formula & system & method & remark & log10 of the high-pressure-limit rate constant (cm³ molecule⁻¹ s⁻¹) at 100 °C & log10 of the high-pressure-limit rate constant (cm³ molecule⁻¹ s⁻¹) at 200 °C & log10 of the high-pressure-limit rate constant (cm³ molecule⁻¹ s⁻¹) at 300 °C & log10 of the high-pressure-limit rate constant (cm³ molecule⁻¹ s⁻¹) at 400 °C \\
\hline
the gas-phase reaction HF + cyclo[OSiH2OSiH2OSiH2OSiH2] → HOSiH2OSiH2OSiH2OSiH2F & second reactant: a molecular model of a siloxane ring of four Si; surface modeled: silica & transition-state theory with Eckart tunneling on ωB97M-V//ωB97X-D3(BJ) & not checked against measurements & -22.7 & -20.6 & -19.3 & -18.3 \\
exchange reaction Al(C2H5)3(g) + AlH3(g) → AlH(C2H5)2(g) + AlH2(C2H5)(g) & - & transition-state theory with Eckart tunneling on r2SCAN-D4//ωB97X-D3(BJ) & not checked against measurements; in ωB97M-V at 300 °C it's limited by collisions, so only an upper bound; overstated, as the saddle lies below the reactants; the pair may be trapped as a complex & -9.4 & -9.3 & -9.3 & -9.3 \\
protolytic ligand substitution of WF6(g) with CH3CH(CH3)OH(g) that produces W(CH3CH(CH3)O)F5(g) and releases HF(g) & - & transition-state theory with Eckart tunneling on r2SCAN-D4//ωB97X-D3(BJ) & the same calculation in ωB97M-V missed its lab check on rates & -20.5 & -19.4 & -18.6 & -18.1 \\
gas-phase abstraction Rh(acac)(cod) + H → Rh(cyclo[CH2CH2CHCHCH2CHCHCH])(acac) + H2 & acac: acetylacetonate, cod: 1,5-cyclooctadiene & transition-state theory with Eckart tunneling on r2SCAN-D4//ωB97X-D3(BJ) & not checked against measurements & -9.0 & -9.2 & -9.3 & -9.4 \\
MoO2I + SiCl3I abstraction channel of the gas-phase MoO2I2 + SiCl3 reaction & - & transition-state theory with Eckart tunneling on PBE0-D3(BJ)//ωB97X-D3(BJ) & not checked against measurements; part of the path wasn't followed, so the barrier may be higher; overstated, as the saddle lies below the reactants & -13.2 & -13.7 & -13.9 & -14.1 \\
the gas-phase addition MoOF4 + H2 → MoH(OH)F4 & - & transition-state theory with Eckart tunneling on CCSD(T)//ωB97X-D3(BJ) & not checked against measurements; may be far slower at low pressure; its basis overbinds saddles with such heavy atoms, so the barrier is probably too low & -43.9 & -37.3 & -32.8 & -29.7 \\
gas-phase oxidative addition RhCp(CO) + CH3OH → RhH(CH3O)Cp(CO) & - & transition-state theory with Eckart tunneling on PBE0-D3(BJ)//ωB97X-D3(BJ) & the same calculation in ωB97M-V missed its lab check on rates; may be far slower at low pressure & -15.8 & -15.7 & -15.5 & -15.4 \\
gas-phase reaction Hf(CH3)2Cp2 + SiH3NHSiH3 → Hf(N(SiH3)2)(CH3)Cp2 + CH4 & second reactant: a molecular model of an imide bridge; surface modeled: silicon nitride & transition-state theory with Eckart tunneling on PBE0-D3(BJ)//ωB97X-D3(BJ) & not checked against measurements & -24.5 & -23.1 & -22.1 & -21.3 \\